Calculated properties

According to r²SCAN, BeHgZnS3 (space group Imm2) (+1.5% biaxial strain in the (100) plane) (remark: without LO-TO splitting) has a highest zone-center phonon frequency of 533 cm⁻¹.

According to HSE, AgIn4Ni (space group P4/mmm, #123) (at 6 GPa) has a volume of 20 Å³ per atom.